Computed values

Calculations on GaP (F-43m) with Se replacing 3.12% of the P atoms (7.7×10²⁰ cm⁻³) (periodically repeated neutral dopants, lattice constants fixed at the undoped r2SCAN values, no SOC) with HSE06 on r2SCAN geometries (remark: not checked against measurements; the sampled k-points may miss some valleys) yield a Fermi level above the conduction band edge of 0.244 eV. With ωB97X-D3(BJ), we obtain for the gas-phase protonolysis TS for InF3 + CH3C(O)OH → In(CH3C(O)O)F2 + HF (via the spin-singlet route) a magnitude of the imaginary frequency of 151 cm-1 and a total Hirshfeld charge on the first reactant's atoms of 0.00 e. Calculations on the cleavage of the Hf–O bond by H2O2 (O–O bond retained) in water for the HfF3-OHf(OH)3 cluster model of HfO2 (explicit solvation by 3 further H2O, 1 mol dm⁻³ etchant, mechanism in which the metal first coordinates the new ligand) with ωB97M-V/SMD//B3LYP-D4 (remark: this method missed its lab check; the metal has fewer neighbors than in many solids, so may react far more easily than its film; the metal may hold too few waters; ωB97M-V's barriers on metals are below measured ones; forms with a further bridge, which can be much lower, were left out) yield a Gibbs energy barrier at 25 °C (largest rise from the reactants or any minimum reached first) of 65.4 kJ/mol and a log10 of the Eyring rate per bond in s⁻¹ (25 °C, 1 mol/L of etchant) of 1.3. With LDA on r2SCAN+rVV10 geometries, we obtain for a freestanding (011)-oriented ZrO2 thin film 8 cation layers thick, cut from the ferroelectric orthorhombic Pca2_1 phase (polar axis ∥ c, biaxial strain ε = -3%, uncapped) (remark: not checked against measurements; it may have no barrier to the lower form; only metastable) a vacuum level at the polarization's positive face minus that at its negative face of -1.08 eV. Calculations on the Sr_Hf–H_i complex in hafnium oxide (Pca21, #29) (charge 0, spin 1/2, about C1 symmetry, nucleus: Hf with 7 O at 2.01 to 2.27 Å, 3.99 Å from the atom with the most spin) with HSE06 (remark: this charge is never the stable one; the electron may be partly the host's own; the isotropic part lacks core polarization) yield an isotropic ¹⁷⁷Hf hyperfine coupling a of 19.8 MHz and an axial ¹⁷⁷Hf hyperfine coupling b (A∥ = a + 2b) of 4.78 MHz. Calculations on Pt on Mg's site in MgO (Fm-3m) (net spin 0 μB at charge +2 and 1 μB at charge +1) with DD-r2SCAN (remark: the carrier changes its orbital on the way; such barriers missed their lab check, and real ones can be far lower) yield a Marcus capture barrier (electron capture at charge +2) of 1.29 eV, a classical capture barrier from the configuration-coordinate curves (hole capture at charge +1) of 0.54 eV and a Marcus capture barrier (hole capture at charge +1) of 0.39 eV. With optB86b-vdW on r2SCAN geometries, we obtain for Nb_Ru in RuTi (Pm-3m, #221) (element-rich limits at μi = μi(pure element) or where a vacancy formation energy reaches zero, other compounds neglected) (remark: not checked against measurements) a solution energy (Ru-rich, Nb from bulk Nb) of 1.46 eV and a solution energy (Ti-rich, Nb from bulk Nb) of -0.07 eV. With PBEsol, we obtain for the band of the antisymmetric C-H stretch of CH3 bonded to Si (6 modes per cell) at the reacting site after the step O-H* + SiMe3(NMe2) → O-SiMe3* + HNMe2 on hydroxylated (1-102) face of α-Al2O3 with 4.1 singly coordinated and 4.1 multiply coordinated OH groups per nm² (lateral cell size 1.2 nm²) (remark: such values missed their lab check in r2SCAN+rVV10; the product may have lower forms) a harmonic wavenumber (intensity-weighted mean) of 3016 cm-1. With r2SCAN+rVV10//rev-vdW-DF2, we obtain for the reaction RuH2(PF3)4* → RuH(PF3)4* + H* on Ru(0001) precovered with 5.7 CO per nm² (1.59 nm² cell) (remark: the same calculation in rev-vdW-DF2 missed its lab check on clean surfaces' barriers; it may split as it lands) an activation barrier from the adsorbed reactant of 0.13 eV. Calculations on an O atom (bonded to 4 Zn; 2.21 Å from the defect) at an O vacancy (charge +2; the missing O was bonded to 1 In and 2 Zn; nearest metals Zn at 1.9 Å, Zn at 2.2 Å, Zn at 2.6 Å, In at 3.0 Å and In at 3.4 Å) in amorphous oxide with a metal composition of In:Ga:Zn = 1:1:4 with LAK on r2SCAN geometries (remark: such values missed their lab check; a learned potential made the glass) yield a quadrupole coupling C_Q of ¹⁷O of 1.57 MHz. With r2SCAN + harmonic transition-state theory, we obtain for Cl migration by the interstitial mechanism in RhSi (Pnma) (at rest Cl takes a site of Si and pushes that atom out, in the fastest direction, along [010]) (remark: not checked against measurements; the small cell strains the saddle, raising its energy; the barrier for three-dimensional diffusion is at rougher settings; one hop wasn't confirmed by a DFT saddle, so a barrier may be higher; most of the impurity would be trapped at vacancies, so a measured diffusivity would be lower) a log10 of the diffusivity in m²/s (100 °C) of -22.8, a log10 of the diffusivity in m²/s (400 °C) of -15.6, a log10 of the diffusivity in m²/s (800 °C) of -12.2, an activation energy of diffusion (Arrhenius slope at 400 °C) of 1.20 eV and a log10 of the diffusion prefactor D0 in m²/s (400 °C) of -6.6. With rev-vdW-DF2, we obtain for the reaction N2O* → N2* + O* on Ir(111) precovered with 2.5 Me-amd per nm² (1.61 nm² cell, Me-amd: N,N'-dimethylacetamidinate) (remark: this method missed its lab check on clean surfaces' barriers; the clean surface's cell may differ in width) an energy of the transition state less that on the clean surface, both relative to the gas of -0.49 eV. Calculations on the band of the Si-O stretch of OH bonded to Si (2 modes per cell) at the reacting site before the step Hf-O-H* + SiH(NMe2)3 → Hf-O-SiH(NMe2)2* + HNMe2 (earlier: HfCl4 binds at O-H and loses Cl as HCl, then H2O replaces the grafted group's Cl with OH, releasing HCl (three times)) on α-cristobalite SiO2(101) with 4.9 single silanols per nm² (1.6 nm² cell) with PBEsol (remark: not checked against measurements) yield an infrared intensity (per cell, field normal to the surface) of 67 km/mol. Calculations on the Se_Si–Sn_Si complex in silicon (lowest-energy structure taken separately for each charge) with r2SCAN yield a lowest principal value of the elastic dipole (positive if it expands the crystal) (charge +2, Fermi level at the valence band top) of 9.6 eV, a middle principal value of the elastic dipole (positive if it expands the crystal) (charge +2, Fermi level at the valence band top) of 10.8 eV and a highest principal value of the elastic dipole (positive if it expands the crystal) (charge +2, Fermi level at the valence band top) of 10.8 eV. Calculations on Li_Al in aluminum nitride (charge +1, spin 3/2, about C3v symmetry, nucleus: Al with 4 N at 1.87 to 1.90 Å, 1.9 Å from the atom with the most spin, mean of 6 alike) with HSE06 (remark: the isotropic part lacks core polarization) yield a principal ²⁷Al hyperfine value (smallest in size) of -8.11 MHz, a principal ²⁷Al hyperfine value (middle in size) of -9.20 MHz and a principal ²⁷Al hyperfine value (largest in size) of -9.36 MHz. With TASK, we obtain for interstitial O near the interface of Si2N2O on Si(001) (3.8 Å into the Si from interface 2, bonded to 2 Si at charge 0) (remark: one site in one model; shallow levels aren't counted) a stable charge across the gap of Si of 0.00 e. Calculations on F on N's site with added H near the interface of Si3N4 on the polar faces of GaN (1.2 Å from the Si3N4/Ga-face GaN(0001) interface (interface 1), on the GaN side) with HSE06 (remark: one site in one model; a metastable level; its depth differs with its charge; this method missed its lab check) yield a transition level above valence band of GaN (+3/+2) of 2.35 eV and a transition level above valence band of GaN (+2/+1) of 1.86 eV. Calculations on Ag_Si in zincblende Si0.5Ge0.5 (an ordered alloy, charge +1, spin 1, about Cs symmetry, nucleus: Ag with 4 Ge at 2.52 to 2.58 Å, part of the defect, 2.52 Å from the atom with the most spin) with PBEsol on HSE06 geometries (remark: transition-metal guests' couplings missed their lab check; the orbital term is left out, and may be large) yield an axial ¹⁰⁷Ag hyperfine coupling b (A∥ = a + 2b) of 5.44 MHz. With LAK on r2SCAN geometries, we obtain for In2O3 (Ia-3) with Ta on 1.56% of the In sites (4.8×10²⁰ cm⁻³) (periodic array of neutral dopants, site beside 6 O, at the undoped r2SCAN lattice, site symmetry 2, no spin-orbit coupling) (remark: the same calculation in HSE06 missed its lab check; another form is close in energy, and other methods may prefer it) a Fermi level above the valence band edge of 3.095 eV, a rise of the absorption edge of 1.190 eV, an optical effective mass of the electrons of 0.398 m_e and a unscreened plasma energy of 1.82 eV. Calculations on polar orthorhombic (Pca21) HfO2 with La on 6.25% of the cation sites and compensating vacancies on 1.56% of the O sites ((001) film at +3% biaxial strain, one quasi-random Hf30La2O63 cell, uniform polarization reversal with oxygen crossing the cation planes, through Pbcm) with r2SCAN+rVV10 yield a mean travel of the anions relative to the cations of 0.779 Å and an effective charge of an anion over its travel of -2.11 e. Calculations on Pca2₁ HfO2 with 6.25% Gd on cation sites, compensated by vacancies on 1.56% of O sites (ε = -1% (biaxial), (001) film, Hf30Gd2O63 SQS supercell, uniform P reversal, spacer and polar layers trading places) with LDA (remark: the same calculation in r2SCAN+rVV10 missed its lab check; real films switch at far lower fields) yield an intrinsic coercive field from the path's steepest slope (forward) of 13.9 MV/cm and an intrinsic coercive field from the path's steepest slope (backward) of 9.2 MV/cm. Calculations on an isolated 0.2 nm thick (112) slab of diplatinum silicide (I4/mmm, #139) (1 monolayer, 300 K, transport along [1-10]) with r2SCAN (remark: not checked against measurements) yield a ballistic conductance per width (Fermi level shifted by -0.2 eV) of 3.15 G₀/nm, a ballistic conductance per width (Fermi level shifted by -0.1 eV) of 2.85 G₀/nm, a ballistic conductance per width (Fermi level shifted by +0.1 eV) of 3.06 G₀/nm and a ballistic conductance per width (Fermi level shifted by +0.2 eV) of 3.30 G₀/nm. With DD-r2SCAN + one-dimensional multiphonon theory with HSE06 coupling, we obtain for Mg on Si's site next to interstitial C in 4H-SiC (P63mc) (on the quasi-cubic site of Si, net spin 0 μB at charge +2 and 1 μB at charge +1, in a metastable form at charge +1) (remark: the same atoms are lower as another defect; such values missed their lab check badly, and real capture can be far faster) a direct multiphonon capture cross-section at 300 K (hole capture at charge +1) of 2.7e-19 cm². Calculations on interstitial H in amorphous In-Sn-Zn-O with an In:Sn:Zn atomic ratio of 1:1:1 (150-atom supercell, sample 1) with r2SCAN + transition-state theory (remark: a learned potential made the glass; the activation energy is too high, to judge by measurements on In-Ga-Zn oxides) yield a log10 of the defect's diffusivity in cm²/s (charge +1, at 100 °C) of -20.9, a log10 of the defect's diffusivity in cm²/s (charge +1, at 200 °C) of -17.0, a log10 of the defect's diffusivity in cm²/s (charge +1, at 300 °C) of -14.4 and a log10 of the defect's diffusivity in cm²/s (charge +1, at 400 °C) of -12.6.